First-principles data

NiS2O6F2 (P-3)
functional: r²SCAN+U+rVV10
net magnetic moment of the monolayer: 2 μB per formula unit
overall nucleus-to-nucleus thickness of the 2D sheet: 6.20 Å
relaxation strain of the exfoliated layer: -0.3 %
repeat distance per layer in the bulk: 6.68 Å
closest interlayer contact distance: 2.87 Å

monoclinic HfO2 (P21/c), interstitial Ti
functional: DD-RSH-CAM
emission linewidth at 300 K for hole capture by the +2 charge state: 0.65 eV